1. LaPtP (P-6m2): r²SCAN ω_p 2.58 eV, v_F,rms 3.60 ×10⁵ m/s, figure of merit ρ_0λ 32.2 ×10⁻¹⁶ Ω m², plasma frequency along the direction where it is lowest 2.14 eV, largest principal value of ω_p 2.77 eV, resistivity × MFP along the best axis 29.6 ×10⁻¹⁶ Ω m²
2. Sr4GaGe3 (Pmm2): r²SCAN ω_p 2.22 eV, v_F,rms 4.63 ×10⁵ m/s, figure of merit ρ_0λ 49.7 ×10⁻¹⁶ Ω m², plasma frequency along the direction where it is lowest 0.49 eV, largest principal value of ω_p 2.95 eV, resistivity × MFP along the best axis 28.4 ×10⁻¹⁶ Ω m²
3. Hf2ZrZn6 (P6/mmm): r²SCAN ω_p 4.43 eV, v_F,rms 4.53 ×10⁵ m/s, figure of merit ρ_0λ 12.0 ×10⁻¹⁶ Ω m², plasma frequency along the direction where it is lowest 4.34 eV, largest principal value of ω_p 4.60 eV, resistivity × MFP along the best axis 10.6 ×10⁻¹⁶ Ω m²
4. Hf4GaC2As (P-6m2): r²SCAN ω_p 4.34 eV, v_F,rms 5.49 ×10⁵ m/s, figure of merit ρ_0λ 15.0 ×10⁻¹⁶ Ω m², plasma frequency along the direction where it is lowest 2.25 eV, largest principal value of ω_p 5.07 eV, resistivity × MFP along the best axis 11.0 ×10⁻¹⁶ Ω m²
5. Mo2IrPt (Pmmm): r²SCAN ω_p 6.13 eV, v_F,rms 5.65 ×10⁵ m/s, figure of merit ρ_0λ 8.64 ×10⁻¹⁶ Ω m², plasma frequency along the direction where it is lowest 5.07 eV, largest principal value of ω_p 7.20 eV, resistivity × MFP along the best axis 6.50 ×10⁻¹⁶ Ω m²
6. Ta6MnRu (I4/mmm): r²SCAN ω_p 5.56 eV, v_F,rms 6.35 ×10⁵ m/s, figure of merit ρ_0λ 11.0 ×10⁻¹⁶ Ω m², plasma frequency along the direction where it is lowest 3.98 eV, largest principal value of ω_p 6.21 eV, resistivity × MFP along the best axis 8.94 ×10⁻¹⁶ Ω m²
7. Mg3PdPt (Cmcm): r²SCAN ω_p 6.20 eV, v_F,rms 9.04 ×10⁵ m/s, figure of merit ρ_0λ 12.0 ×10⁻¹⁶ Ω m², plasma frequency along the direction where it is lowest 5.27 eV, largest principal value of ω_p 6.66 eV, resistivity × MFP along the best axis 9.95 ×10⁻¹⁶ Ω m²
8. BaMgSn3 (I-4m2): r²SCAN ω_p 3.07 eV, v_F,rms 6.69 ×10⁵ m/s, figure of merit ρ_0λ 36.3 ×10⁻¹⁶ Ω m², plasma frequency along the direction where it is lowest 3.04 eV, largest principal value of ω_p 3.09 eV, resistivity × MFP along the best axis 35.3 ×10⁻¹⁶ Ω m²
9. Ag2Au5Ga (Pbam): r²SCAN ω_p 6.36 eV, v_F,rms 10.1 ×10⁵ m/s, figure of merit ρ_0λ 13.0 ×10⁻¹⁶ Ω m², plasma frequency along the direction where it is lowest 5.52 eV, largest principal value of ω_p 7.33 eV, resistivity × MFP along the best axis 10.4 ×10⁻¹⁶ Ω m²
10. ZrCu7Al5 (Imm2): r²SCAN ω_p 4.49 eV, v_F,rms 6.42 ×10⁵ m/s, figure of merit ρ_0λ 16.6 ×10⁻¹⁶ Ω m², plasma frequency along the direction where it is lowest 3.92 eV, largest principal value of ω_p 5.44 eV, resistivity × MFP along the best axis 11.2 ×10⁻¹⁶ Ω m²
11. Ta2Ru5SiB2 (P4/mbm): r²SCAN ω_p 3.26 eV, v_F,rms 4.12 ×10⁵ m/s, figure of merit ρ_0λ 21.1 ×10⁻¹⁶ Ω m², plasma frequency along the direction where it is lowest 1.74 eV, largest principal value of ω_p 5.08 eV, resistivity × MFP along the best axis 9.40 ×10⁻¹⁶ Ω m²
12. Pd7Cu2Zn2 (C2/m): r²SCAN ω_p 3.74 eV, v_F,rms 4.39 ×10⁵ m/s, figure of merit ρ_0λ 16.9 ×10⁻¹⁶ Ω m², plasma frequency along the direction where it is lowest 3.46 eV, largest principal value of ω_p 4.04 eV, resistivity × MFP along the best axis 14.8 ×10⁻¹⁶ Ω m²
13. Au2GeBi2 (P-1): r²SCAN ω_p 4.46 eV, v_F,rms 6.89 ×10⁵ m/s, figure of merit ρ_0λ 18.3 ×10⁻¹⁶ Ω m², plasma frequency along the direction where it is lowest 3.87 eV, largest principal value of ω_p 5.19 eV, resistivity × MFP along the best axis 14.1 ×10⁻¹⁶ Ω m²
14. Sr2MgAu2 (C2/m): r²SCAN ω_p 3.25 eV, v_F,rms 4.78 ×10⁵ m/s, figure of merit ρ_0λ 24.9 ×10⁻¹⁶ Ω m², plasma frequency along the direction where it is lowest 3.08 eV, largest principal value of ω_p 3.43 eV, resistivity × MFP along the best axis 22.6 ×10⁻¹⁶ Ω m²
15. NaBaIr (R-3m): r²SCAN ω_p 3.22 eV, v_F,rms 4.95 ×10⁵ m/s, figure of merit ρ_0λ 25.6 ×10⁻¹⁶ Ω m², plasma frequency along the direction where it is lowest 0.43 eV, largest principal value of ω_p 3.93 eV, resistivity × MFP along the best axis 17.2 ×10⁻¹⁶ Ω m²
16. Y2ScMgO (P4/mmm): r²SCAN ω_p 2.97 eV, v_F,rms 3.11 ×10⁵ m/s, figure of merit ρ_0λ 18.3 ×10⁻¹⁶ Ω m², plasma frequency along the direction where it is lowest 2.86 eV, largest principal value of ω_p 3.03 eV, resistivity × MFP along the best axis 17.6 ×10⁻¹⁶ Ω m²
17. CsYbGeTe3 (Cmcm): r2SCAN+rVV10 ω_p 1.69 eV, v_F,rms 2.02 ×10⁵ m/s, figure of merit ρ_0λ 72.7 ×10⁻¹⁶ Ω m², plasma frequency along the direction where it is lowest 0.20 eV, largest principal value of ω_p 2.89 eV, resistivity × MFP along the best axis 28.4 ×10⁻¹⁶ Ω m²
18. Sr2AgAu6Zn (C2/m): r²SCAN ω_p 4.15 eV, v_F,rms 6.69 ×10⁵ m/s, figure of merit ρ_0λ 19.8 ×10⁻¹⁶ Ω m², plasma frequency along the direction where it is lowest 3.42 eV, largest principal value of ω_p 4.92 eV, resistivity × MFP along the best axis 14.4 ×10⁻¹⁶ Ω m²
19. Ni2IrTe6 (P-31m): r2SCAN+rVV10 ω_p 4.08 eV, v_F,rms 6.61 ×10⁵ m/s, figure of merit ρ_0λ 21.2 ×10⁻¹⁶ Ω m², plasma frequency along the direction where it is lowest 3.43 eV, largest principal value of ω_p 4.37 eV, resistivity × MFP along the best axis 19.0 ×10⁻¹⁶ Ω m²
20. Ni5Pt6Zn (Immm): r²SCAN ω_p 5.47 eV, v_F,rms 4.38 ×10⁵ m/s, figure of merit ρ_0λ 9.32 ×10⁻¹⁶ Ω m², plasma frequency along the direction where it is lowest 5.16 eV, largest principal value of ω_p 5.71 eV, resistivity × MFP along the best axis 8.38 ×10⁻¹⁶ Ω m²
21. Cu4GaGe (Imma): r²SCAN ω_p 5.53 eV, v_F,rms 8.63 ×10⁵ m/s, figure of merit ρ_0λ 14.8 ×10⁻¹⁶ Ω m², plasma frequency along the direction where it is lowest 4.51 eV, largest principal value of ω_p 6.88 eV, resistivity × MFP along the best axis 10.1 ×10⁻¹⁶ Ω m²
22. Mg2In3Sn3 (Pmmm): r²SCAN ω_p 7.88 eV, v_F,rms 12.1 ×10⁵ m/s, figure of merit ρ_0λ 10.1 ×10⁻¹⁶ Ω m², plasma frequency along the direction where it is lowest 7.42 eV, largest principal value of ω_p 8.37 eV, resistivity × MFP along the best axis 8.93 ×10⁻¹⁶ Ω m²
23. Y4Ni2Zn3 (P2/m): r²SCAN ω_p 3.52 eV, v_F,rms 3.95 ×10⁵ m/s, figure of merit ρ_0λ 16.9 ×10⁻¹⁶ Ω m², plasma frequency along the direction where it is lowest 2.77 eV, largest principal value of ω_p 4.23 eV, resistivity × MFP along the best axis 12.9 ×10⁻¹⁶ Ω m²
24. Sr2CuAu6Si (R-3m): r²SCAN ω_p 4.80 eV, v_F,rms 7.51 ×10⁵ m/s, figure of merit ρ_0λ 16.7 ×10⁻¹⁶ Ω m², plasma frequency along the direction where it is lowest 3.71 eV, largest principal value of ω_p 5.26 eV, resistivity × MFP along the best axis 14.3 ×10⁻¹⁶ Ω m²